{"compound": "Sn₄S₃SeTe₄", "space_group": "P3m1", "system": "substitutional Bi on the Sn site (BiSn) (site 1 of 4), 1 in 12", "method": "r2SCAN+D3(BJ)-ATM", "N(E) within ~0.4 eV of EF [states/eV per atom]": 0.290}
{"compound": "Sn₆GeSi₅", "space_group": "Pm", "system": "substitutional Sb on the Si site (SbSi) (site 3 of 5), 1 in 10", "method": "r2SCAN", "N(E) within ~0.4 eV of EF [states/eV per atom]": 0.153}
{"compound": "Ru2Co3Cu5", "space_group": "P-6m2", "system": "Pt substituting for Ru, 25% Pt", "method": "r2SCAN", "N(E) within ~0.4 eV of EF [states/eV per atom]": 0.637, "spin polarization near EF [%]": -12.94, "cell spin magnetic moment [μ_B]": 10.66, "largest on-site spin moment [μ_B]": 1.999}
{"compound": "MgMnSn₄", "space_group": "Fmmm", "method": "r2SCAN", "N(E) within ~0.4 eV of EF [states/eV per atom]": 0.469, "largest on-site spin moment [μ_B]": 3.685}
{"compound": "DyNi₄Cd", "space_group": "F4̄3m", "system": "substitutional In on the Cd site (InCd), 1 in 4", "method": "HSE06", "remark": "not the ground state", "N(E) within ~0.4 eV of EF [states/eV per atom]": 0.681, "spin polarization near EF [%]": -52.90, "cell spin magnetic moment [μ_B]": 24.93, "largest on-site spin moment [μ_B]": 4.763}
{"compound": "NiIn₆", "space_group": "P4/mmm", "system": "substitutional Al on the In site (AlIn) (site 3 of 3), 1 in 24", "method": "BEEF-vdW", "N(E) within ~0.4 eV of EF [states/eV per atom]": 0.493}
{"compound": "YPtP", "space_group": "P6̄m2", "system": "substitutional Sc on the Y site (ScY), 1 in 12", "method": "PBEsol", "N(E) within ~0.4 eV of EF [states/eV per atom]": 0.396}
{"compound": "HfPd₆Zn₅", "space_group": "Cmmm", "system": "neutral Pd vacancy defect (VPd) (next to 2 Hf, 4 Pd and 6 Zn), 36-atom cell", "method": "r2SCAN", "N(E) within ~0.4 eV of EF [states/eV per atom]": 0.337}